Calculations on BaMg5Sn2 (Immm) with phonons alone in r2SCAN, at 300 K yield a mean free path of electrons at 300 K in r2SCAN of 9.2 nm.